LDA gives the (10-10) surface of MoIr3 (P63/mmc) (4.7 Å film) a near-Fermi-level density of states (DOS, window half-width ≈ 0.2 eV) of 1.245 states/eV per atom.
PBEsol predicts that the (001) surface of Y2SiS (I41/amd) (11.3 Å film) has a near-Fermi-level density of states (DOS, window half-width ≈ 0.2 eV) of 0.183 states/eV per atom.
PBEsol predicts that a (101̄0)-oriented Zr₆VGa₂ surface (P6̄2m) (13.0 Å thick film) has a near-Fermi-level density of states (DOS, window half-width ≈ 0.2 eV) of 1.095 states/eV per atom.
PBEsol gives the (010) surface of Hf3TaNb2C6 (C2/m) (4.8 Å film) a near-Fermi-level density of states (DOS, window half-width ≈ 0.2 eV) of 0.547 states/eV per atom.
BEEF-vdW predicts that a (001)-oriented AgS₂ surface (Pa3̄) (9.2 Å thick film) has a near-Fermi-level density of states (DOS, window half-width ≈ 0.2 eV) of 0.601 states/eV per atom.
r2SCAN predicts that a (111)-oriented WMo surface (Fd3̄m) (10.9 Å thick film) has a near-Fermi-level density of states (DOS, window half-width ≈ 0.2 eV) of 0.426 states/eV per atom.
v2-sregTM predicts that a (010)-oriented MgRhSi₂ surface (Cmcm) (4.5 Å thick film) has a near-Fermi-level density of states (DOS, window half-width ≈ 0.2 eV) of 0.778 states/eV per atom.
LDA gives a (100)-oriented SrRhGe₃ surface (I4mm) (8.8 Å thick film) a near-Fermi-level density of states (DOS, window half-width ≈ 0.2 eV) of 0.588 states/eV per atom.
PBEsol predicts that a (100)-oriented Sr₂CuO₂ClI surface (I4mm) (9.9 Å thick film) has a near-Fermi-level density of states (DOS, window half-width ≈ 0.2 eV) of 0.356 states/eV per atom.
r2SCAN predicts that a (001) film of BaSr (about 10 Å thick, with Ca for the outermost Ba) has a near-Fermi-level density of states (DOS, window half-width ≈ 0.2 eV) of 1.285 states/eV per atom.
r2SCAN gives a (101̄0)-oriented BaCuO₂ surface (P3₁21) (16.3 Å thick film) a near-Fermi-level density of states (DOS, window half-width ≈ 0.2 eV) of 0.467 states/eV per atom.
r2SCAN gives a (100)-oriented film of Zr₄PtCu (thickness of about 10 Å, with substitution of the outermost Zr by Ti) a near-Fermi-level density of states (DOS, window half-width ≈ 0.2 eV) of 1.231 states/eV per atom.